Calculated properties

With LAK on r²SCAN geometries, we obtain for a Ga atom (bonded to 5 O at 1.85 to 2.10 Å) (the higher in coupling of 2 such) in Ga2O3 in the amorphous phase (defect-free quenched configuration #7) (remark: such values missed their lab check; a learned potential made the glass) a ⁷¹Ga QCC (C_Q) of -6.3 MHz.
Calculations on a Ga atom (bonded to 4 O at 1.81 to 1.92 Å) (the lower in coupling of 2 such) in amorphous phase of In-Ga-Zn-O with 2:3:1 cation stoichiometry (defect-free quenched configuration #8) with r²SCAN with semicore states (remark: such values missed their lab check; a learned potential made the glass) yield a ⁷¹Ga QCC (C_Q) of 24.5 MHz.
Calculations on a Ga atom (bonded to 5 O; 3.29 Å from the defect) at an O vacancy (charge +2; the missing O was bonded to 4 Zn; nearest metals Zn at 1.8 Å, Zn at 2.1 Å, Zn at 2.4 Å, Zn at 2.5 Å and Ga at 3.0 Å) in amorphous Ga-Zn oxide (Ga:Zn = 1:1) with HSE06 on r²SCAN geometries (remark: such values missed their lab check; a learned potential made the glass) yield a ⁷¹Ga QCC (C_Q) of 6.5 MHz.
With HSE06 on r²SCAN geometries, we obtain for a Ga atom (bonded to 4 O; 3.61 Å from the defect) at an O vacancy (charge +2; the missing O was bonded to 2 Ga and 1 Zn; nearest metals Zn at 2.1 Å, Ga at 2.4 Å, Ga at 2.6 Å, Ga at 2.9 Å and Ga at 3.2 Å) in amorphous ternary oxide containing gallium and zinc in a mole ratio of 5 to 1 (remark: such values missed their lab check; a learned potential made the glass) a ⁷¹Ga QCC (C_Q) of 6.8 MHz.